First-principles data

crystal & symmetry & case & functional & remark & result \\
\hline
PdNiSi2 & Pmn21 & (0 1 0) slab, t_film = 16.1 Å & r2SCAN meta-GGA & - & E_vac − EF 4.85 eV \\
MgHgZn2S4 & P3m1 & As dopant on a S site (As_{S}) (next to 3 Hg and 1 Zn), substitution level 1/16 & DFT (PBEsol) & doubtful: the moment doesn't fit the electron count, so bands are partly filled on this k-mesh & total magnetic moment per cell 0.555 μ_B; maximum atom-resolved spin moment 0.100 μ_B \\
Cd4HgSSe4 & R3m & - & Stillinger-Weber (force field) & - & mean atomic volume 27.2 Å3/atom \\
KLi4NbO5 & P-1 & neutral O vacancy (V_{O}) (site 3 of 5), 44-atom simulation cell, with respect to the elemental phases & MACE-MPA-0 (machine-learned potential) & - & defect formation energy 5.60 eV \\
Al3GaN4 & P-43m & - & rSCAN & doubtful: it includes the strain energy of another functional's geometry & alloy formation enthalpy from the F-43m parent compounds GaN and AlN 0.231 meV atom⁻¹ \\
GaAl2N3 & P3m1 & Hg dopant on an Al site (Hg_{Al}) (site 3 of 4), substitution level 1/16 & DFT (PBE) & doubtful: it includes the strain energy of another functional's geometry & substitution energy E_sub 7.22 eV \\
GeSi2 & C2/c & - & DFT (PBE) & - & mean atomic volume 21.5 Å3/atom \\
HfTiSe4 & P-3m1 & - & PBE+D3(BJ) & doubtful: the average over energy may be far from the value at the Fermi level itself, and can even change the other way & near-Fermi-level density of states (DOS, window half-width ≈ 0.4 eV) 0.238 states/eV per atom \\
ScAl3C3 & P63/mmc & Pb dopant on an Al site (Pb_{Al}) (4-fold site), substitution level 1/24 & DFT-LDA & doubtful: it includes the strain energy of another functional's geometry & substitution energy E_sub 4.03 eV \\
brucite H2MgO2 & P-3m1 & sheet, 2 layers & DFT-LDA & - & CBM depth below vacuum 0.71 eV \\
Sc2GaAlO6 & R3 & Zn dopant on a Ga site (Zn_{Ga}), substitution level 1/4 & r2SCAN meta-GGA & - & substitution energy E_sub 3.16 eV \\
ZrTiSi4 & F222 & - & DFT (PBEsol) & - & formation energy from the elements -0.63 eV/atom \\